First-principles data

With r2SCAN+rVV10, we obtain for the H2S adsorption complex on OH-covered amorphous HfO2, with 6.7 OH groups/nm² (molecular adsorbate, areal density 0.84 nm⁻²) (remark: one small patch, and a learned potential made the glass) a deformation energy of the surface of 0.10 eV, a deformation energy of the adsorbate of 0.00 eV, an interaction energy of the deformed adsorbate and surface of -0.73 eV, a nonlocal dispersion term of the adsorption energy of -0.23 eV, a zero-point energy change on adsorption of 0.07 eV and a highest harmonic wavenumber of the adsorbate of 2672 cm-1.

Calculations on the gas-phase dissociative ionization e⁻ + WO(NMe2) → WO⁺ + NMe2 + 2 e⁻ with ωB97M-V//ωB97X-D3(BJ) (remark: not checked against measurements) yield a thermochemical threshold energy at 0 K of 11.49 eV.

Calculations on an O atom (bonded to 3 In; to 4 In without the defect; 3.47 Å from the defect) at an O vacancy (charge 0; the missing O was bonded to 3 In and 1 Zn; nearest metals In at 2.0 Å, In at 2.4 Å, Zn at 2.6 Å, In at 2.8 Å and Zn at 3.4 Å) in a-InZnO (In:Zn = 1:1) with DFT-r2SCAN (remark: such values missed their lab check; a learned potential made the glass) yield a quadrupole coupling C_Q of ¹⁷O of 4.90 MHz and a field-gradient asymmetry η of 0.40.

Calculations on vacancy-compensated Sc-doped Pca2₁ ZrO2, Sc on 6.25% of cation sites and vacancies on 1.56% of O sites (fully relaxed Zr30Sc2O63 supercell, one special quasi-random structure) with DFT-PBEsol (remark: not checked against measurements) yield a lattice constant a of 5.246 Å, a lattice constant b of 5.050 Å and a lattice constant c of 5.081 Å.

With harmonic transition-state theory on rev-vdW-DF2, we obtain for the dissociation of adsorbed NH2 into adsorbed NH and H on the Al/Sc-terminated Al3Sc(111) surface (remark: this method missed its lab check on barriers) a log10 of the forward rate constant in s⁻¹ (200 °C) of 4.5, a log10 of the forward rate constant in s⁻¹ (300 °C) of 6.0, a log10 of the forward rate constant in s⁻¹ (400 °C) of 7.1 and a log10 of the backward rate constant in s⁻¹ (300 °C, per site at unit coverages) of -0.2.

With DFT-PBEsol, we obtain for vacancy-compensated Mg-doped Pca2₁ Hf0.5Zr0.5O2, Mg on 3.12% of cation sites and vacancies on 1.56% of O sites ((111) film, equibiaxial strain +1%, one SQS realization, cell contents Zr16Hf15MgO63) (remark: not checked against measurements) a lattice constant a of 5.258 Å, a lattice constant b of 5.059 Å and a lattice constant c of 5.080 Å.

With DFT-r2SCAN, we obtain for bulk InP (F-43m) in which 1.56% of the phosphorus sites are occupied by germanium (impurity density 3.1×10²⁰ cm⁻³) (ordered neutral dopants, r2SCAN+rVV10 lattice parameters of the pristine host, spin-orbit coupling neglected) (remark: not checked against measurements; its carriers are neither clearly free nor bound) a band velocity relative to the undoped band's (corrected for the array's band folding, valence band, at the level that one hole per dopant would reach) of 0.86, a spectral weight kept by the unfolded band (valence band, at the level that one hole per dopant would reach) of 66 %, a share of the band on Ge (valence band, at the level that one hole per dopant would reach) of 11 % and a share of the band on the replaced atom before doping (valence band, at the level that one hole per dopant would reach) of 1.2 %.

With HSE06 on r2SCAN geometries, we obtain for an O atom (bonded to 3 In and 1 Ga; 2.88 Å from the defect) at interstitial H (charge -1; as a hydroxyl; nearest metals Ga at 2.5 Å, In at 2.6 Å, In at 2.9 Å, Ga at 2.9 Å and In at 3.0 Å) in low-density amorphous InGaZnO4 (5.24 g/cm³) (remark: such values missed their lab check; a learned potential made the glass; metals trap two of the electrons, and in HSE06 such forms are almost never as stable as charge +1; includes a lasting rearrangement of the glass; the sign means little, as η is near 1) a quadrupole coupling C_Q of ¹⁷O of -2.36 MHz.

Calculations on Br⁻ formation from gaseous MoBr3 by electron-induced ion-pair dissociation, leaving MoBr2⁺ with r2SCAN-D4//ωB97X-D3(BJ) (remark: not checked against measurements) yield a thermochemical threshold energy at 0 K of 8.41 eV.

Calculations on the gas-phase dissociation Si(tBu)F2 → SiF2 + tBu with CCSD(T)//ωB97X-D3(BJ) (remark: not checked against measurements) yield a bond dissociation energy at 0 K of 1.42 eV.

Calculations on the gas-phase reaction CoCl2(C2H4) → CoCl2 + C2H4 with PBE0-D3(BJ) (remark: this method missed its lab check) yield a bond dissociation enthalpy at 298 K of 55.3 kJ/mol and a reaction entropy at 298 K and 1 bar of 112 J/(mol K).

Calculations on an O atom (bonded to 3 In and 1 Zn; 3.59 Å from the defect) at interstitial H (charge +1; as a hydroxyl; nearest metals Ga at 2.3 Å, Zn at 2.4 Å, Ga at 2.7 Å, Zn at 2.9 Å and Ga at 3.6 Å) in amorphous In-Ga-Zn oxide (In:Ga:Zn = 1:1:2) with LAK on r2SCAN geometries (remark: such values missed their lab check; a learned potential made the glass) yield a quadrupole coupling C_Q of ¹⁷O of 2.78 MHz.